- SiCl overlayer on Co(0001), 0.85 nm² cell: rev-vdW-DF2 (remark: not checked against measurements; lies above a mixture of thinner and denser layers in rev-vdW-DF2) adsorbate formation energy, averaged over all adsorbates at 3.5/nm², with respect to SiH4(g), HCl(g) and H2(g) -2.07 eV
- O2_i molecule in a-In-Ga-Zn-O at an In:Ga:Zn atomic ratio of 5:1:6, at a site beside a void where it rests at charge 0 as a triplet O2 molecule, with O bonded to Zn at 2.27 Å, and O bonded to no metal: DD-PBE0 (remark: a learned potential made the glass; not checked against measurements, and a related check on crystals missed; one site in one model) effective correlation energy U_eff 0.30 eV
- Al(N(CH3)2)(Cp)_ads → Al(Cp)_ads + N(CH3)2_ads on CoAl(110) (Al/Co termination, Cp = cyclopentadienyl): harmonic transition-state theory on r²SCAN+rVV10//rev-vdW-DF2 (remark: the same calculation in rev-vdW-DF2 missed its lab check on barriers; the slab's lower magnetic state isn't used) 200 °C forward rate constant, log10(k/s⁻¹) -2.0, 300 °C forward rate constant, log10(k/s⁻¹) 0.8, 400 °C forward rate constant, log10(k/s⁻¹) 2.7, log10 of the backward rate constant in site⁻¹ s⁻¹ at 300 °C and unit coverages 4.1
- gas-phase DEA reaction AsCl2Br + e⁻ → AsClBr⁻ + Cl: B2GP-PLYP-D3(BJ)//ωB97X-D3(BJ) (remark: not checked against measurements; a ground state's spin is unsure) thermochemical onset at 0 K 1.30 eV
- a-In–Ga–Zn–O with cation ratio In:Ga:Zn = 4:1:1, O atom (bonded to 2 In and 1 Ga; 3.07 Å from the defect) at interstitial H (charge -1; as a hydroxyl; nearest metals Ga at 2.4 Å, In at 2.6 Å, In at 2.7 Å, In at 2.8 Å and In at 3.2 Å): DFT-r2SCAN (remark: such values missed their lab check; a learned potential made the glass; metals trap two of the electrons, and in HSE06 such forms are almost never as stable as charge +1; includes a lasting rearrangement of the glass) ¹⁷O quadrupole coupling C_Q (eQV_zz/h) 5.71 MHz, electric field gradient asymmetry parameter 0.14
- SiH2I2 on the bare Ta-terminated θ-TaN(0001) surface, coverage 1.12 per nm², reacted: split into SiH2 (on Ta) and 2 × I (on Ta), 2 I-Si bonds opened: r²SCAN+rVV10 (remark: this method missed its lab check; the surface is metastable, as it has a lower form) energy of reactive adsorption from the gas phase, negative for exothermic adsorption -7.34 eV
- baddeleyite (zirconia), substitutional Ga impurity at the Zr site: DFT-r2SCAN Bader charge on Ga for defect charge state q = +1 2.03 e, Bader charge on Ga for defect charge state q = -1 2.01 e
- bare a-InGaZnO4 surface, surface Zn atom (bonded to 4 O; 1.7 Å below the adsorbate-free surface's top heavy atom) beside reacted ZnEt2 (split into C2H5Zn (on O) and C2H5 (on In)), coverage 0.86 per nm²: PBEsol ΔSCF on r²SCAN+rVV10 geometries (remark: its lab check passed, but had no case like this; one small patch, and a learned potential made the glass; its calibration, in a metal, may not carry over; other products may be lower) Zn 2p3/2 BE (vs. E_vac of the adsorbate-free surface, one-point calibration to experiment) 1027.40 eV
- a-In–Ga–Zn–O with cation ratio In:Ga:Zn = 2:1:1, In atom (bonded to 5 O and 1 H; to 6 O without the defect; 2.07 Å from the defect) at an O vacancy holding two H (charge +2; as one H on metal and a hydroxyl; the missing O was bonded to 3 In and 1 Zn; nearest metals Zn at 1.8 Å, In at 2.1 Å, In at 2.4 Å, In at 2.4 Å and Ga at 3.8 Å): LAK on r²SCAN geometries (remark: such values missed their lab check, which had only other elements; a learned potential made the glass) ¹¹⁵In NMR quadrupolar coupling parameter C_Q 328 MHz
- wurtzite AlN in P63mc, Ge on Al's site next to a vacancy of Al, in its lowest form at each charge: DFT-HSE06 (remark: not checked against measurements) trap level E_t − E_v (-/2-) 2.42 eV, d(E_T − E_V)/dp, -1/-2 level 11 meV/GPa, pressure coefficient of E_C − ε(-1/-2) 32 meV/GPa
- the aqueous cleavage of the Si-N bond of Si(OH)3-NH2 (a cluster model of silicon nitride) by water (helped by ethylenediamine), 3 further explicit waters, etchant at 1 mol/L, associative path: ωB97M-V/C-PCM//B3LYP-D4 (remark: this method missed its lab check; ωB97M-V's Si-N barriers are far below those from measured etch rates) overall free-energy barrier ΔG‡ (25 °C, largest climb from the reactants or any earlier minimum) 42.3 kJ mol⁻¹, log10 of the Eyring rate constant per bond (s⁻¹) at 25 °C and 1 M etchant 5.4
- NH* → H* + N* on Mo(110): harmonic transition-state theory on rev-vdW-DF2 (remark: this method missed its lab check on barriers) 200 °C forward rate constant, log10(k/s⁻¹) 2.6, 300 °C forward rate constant, log10(k/s⁻¹) 4.5, 400 °C forward rate constant, log10(k/s⁻¹) 5.9, log10 of the backward rate constant in site⁻¹ s⁻¹ at 300 °C and unit coverages 1.8
- iridium in Fm-3m, no. 225, non-close-packed step running along [11-2] on the (111) surface, unreconstructed, one layer high, from the vicinal (354) surface with terraces 10.8 Å wide: r²SCAN+rVV10 on rescaled PBEsol geometries (remark: such dipoles came out smaller than the few measured ones) step dipole per period along the edge (positive values lower the work function) 0.374 D
- [MoO2(C7H5O3)(OH)(H2O)] in water, distorted octahedral, singlet, ligand bound by 1 carboxyl O and 1 phenolic O, protonated at carboxyl O; ligand, in any protonation state: salicylate: ωB97M-V/SMD//B3LYP-D4 with no outer waters highest occupied MO energy -8.825 eV, LUMO energy (may be a diffuse state) -0.125 eV, continuum solvation energy -121.8 kJ mol⁻¹, dipole moment 13.95 D
- a-In–Ga–Zn–O with cation ratio In:Ga:Zn = 1:3:2, O atom (bonded to 2 Ga and 1 Zn at 1.82 to 1.99 Å), defect-free, quenched sample 4: LAK on r²SCAN geometries (remark: such values missed their lab check; a learned potential made the glass) ¹⁷O quadrupole coupling C_Q (eQV_zz/h) 4.81 MHz
- h-BN on monolayer MoS2, model's 126 N atoms bonded to three B in the h-BN in a stack: PBEsol on HSE06+D3(BJ) geometries (remark: atoms' shifts narrowly missed their lab check; one small model of the interface) mean initial-state N 1s binding-energy shift (relative to the mean line inside the h-BN) 0.01 eV, lowest initial-state N 1s binding-energy shift (relative to the mean line inside the h-BN) -0.01 eV, highest initial-state N 1s binding-energy shift (relative to the mean line inside the h-BN) 0.04 eV
- bare Ru(0001), S atom (in OS; bonded to O, and to 2 Ru of the surface) of reacted SOCl2 (split into OS (on Ru) and 2 × Cl (on Ru)), coverage 0.99 per nm²: PBEsol ΔSCF on r²SCAN+rVV10 geometries (remark: not checked against measurements; other products may be lower) S 2p3/2 CLS after adding the surface's pre-adsorption work function (ref. S bonded to O and 2 Cl in SOCl2 gas) -6.08 eV
- a shorted capacitor of polar (Pca21) HfO2 (001) between N-ended ZrN(111) electrodes, 8 cation planes thick, rock-salt ZrN strained to fit the film, abrupt single-domain model, polarization counted from cubic fluorite: r²SCAN+rVV10 (remark: not checked against measurements; the electrode is strained by up to 6.9%; an electrode reconstructed) normalized out-of-plane polarization P/P_bulk in the middle of the film 122 %
- Lu-substituted polar orthorhombic ZrO2 with Lu on 6.25% of cation sites and 1.56% of the O sites vacant to compensate it, stress-free, one quasi-random Zr30Lu2O63 cell: r²SCAN+rVV10 (remark: not checked against measurements) direction-averaged optical permittivity 4.98
- low quartz (silica), substitutional C impurity at the Si site neighboring a substitutional Mg impurity at the Si site, charge -1, spin 1/2, about C1 symmetry, nucleus: O with 1 Si at 1.66 Å, with the most spin: DFT-HSE06 integrated p spin density inside the atomic PAW sphere 0.721 electrons
- Al in Fm-3m, O trapped at a vacancy, O next to 3 Al, including the vacancy's formation, O taken from H2O with release of H2: PBEsol on rescaled r²SCAN geometries (remark: not checked against measurements) energy of solution ΔE_sol (ZPE not included) -0.16 eV, solution energy with zero-point vibrational energy (ZPVE) evaluated at the r2SCAN level -0.37 eV
- parallel WSe2 bilayer whose stacking order changes from AbA BcB to AbA CaC as one layer slides over the other, under a vertical pressure of 8 GPa, sites lettered from the bottom, anions in capitals: rev-vdW-DF2 (remark: not checked against measurements; sensitive to the choice of valence shells) activation energy for interlayer sliding 65.62 meV per unit cell, sliding energy barrier per unit area 6.962 meV/Å^2, τ_max for interlayer sliding 1829 MPa
- rock salt AlN with Ca on 16.7% of the cation sites and V on 8.33% of the cation sites, stress-free, one quasi-random Al36Ca8V4N48 cell: HSE06 on r²SCAN+rVV10 geometries (remark: not checked against measurements) E_VBM − E_VBM(wurtzite), aligned at the anions -0.16 eV, conduction band minimum relative to that of the wurtzite phase, anion-aligned 0.06 eV
- diamond cubic silicon in Fd-3m, no. 227, interstitial Be atom, charge +2, Td symmetry, atom: the defect's Be, with 10 Si as neighbours: RPBE at r²SCAN's lattice Einstein frequency along the stiffest axis (all other atoms fixed, 64-site supercell, single k-point) 250 cm-1